According to LDA, Ga₂Al₂AsSb₃ (P3m1, #156) has a heat of formation of -0.14 eV/atom.